Computed values

formation of P(O)(OH)2(OGeF(OH)2) and Ge(OH)4 from H3PO4 and Ge(OH)3(OGeF(OH)2) in water, undissociated solutes at 1 mol L⁻¹ in pure water, no explicit solvent molecules by ωB97M-V/SMD//B3LYP-D4 (remark: checked against only a few measurements) -> Gibbs energy of reaction at 25 °C 3.2 kJ/mol, electronic energy of reaction 3.2 kJ/mol
the aqueous reaction SiF2(SiH3)2 + H3PO4 → SiF2(SiH3)(OP(O)(OH)2) + SiH4, undissociated molecules at 1 mol/L in pure water, no explicit solvent by LC-ωPBE-D3(BJ)/SMD//B3LYP-D4 (remark: checked against only a few measurements) -> Gibbs energy of reaction at 25 °C -105.8 kJ/mol
H2O + SiH2(OH)(SiH2F) → SiH3F + SiH2(OH)2 (in water), undissociated solutes at 1 mol L⁻¹ in pure water, no explicit solvent molecules by ωB97M-V/C-PCM//B3LYP-D4 (remark: checked against only a few measurements) -> Gibbs energy of reaction at 25 °C -131.6 kJ/mol
HBr + Ga(OH)2(AsH2)(H2O) → AsH3 + GaBr(OH)2(H2O) (in water), undissociated solutes at 1 mol L⁻¹ in pure water, no explicit solvent molecules by r²SCAN-D4/SMD//B3LYP-D4 (remark: checked against only a few measurements) -> Gibbs energy of reaction at 25 °C -75.6 kJ/mol
the aqueous reaction H3PO4 + GeCl(OH)2(OGeH3) → P(O)(OH)2(OGeCl(OH)2) + GeH3(OH), undissociated molecules at 1 mol/L in pure water, no explicit solvent by ωB97M-V/C-PCM//B3LYP-D4 (remark: checked against only a few measurements) -> Gibbs energy of reaction at 25 °C 14.6 kJ/mol
the aqueous reaction NH3 + Si2H6 → SiH3(NH2) + SiH4, undissociated molecules at 1 mol/L in pure water, no explicit solvent by r²SCAN-D4/SMD//B3LYP-D4 (remark: checked against only a few measurements) -> Gibbs energy of reaction at 25 °C -34.0 kJ/mol
H2O + Si(OH)3(CH2Cl) → CH3Cl + Si(OH)4 (in water), undissociated solutes at 1 mol L⁻¹ in pure water, no explicit solvent molecules by ωB97M-V/SMD//B3LYP-D4 (remark: checked against only a few measurements) -> Gibbs energy of reaction at 25 °C -112.2 kJ/mol, electronic energy of reaction -100.8 kJ/mol
the aqueous reaction HCl + GeH2(SiH3)2 → GeH2Cl(SiH3) + SiH4, undissociated molecules at 1 mol/L in pure water, no explicit solvent by PBE0-D3(BJ)/SMD//B3LYP-D4 (remark: checked against only a few measurements) -> Gibbs energy of reaction at 25 °C -46.0 kJ/mol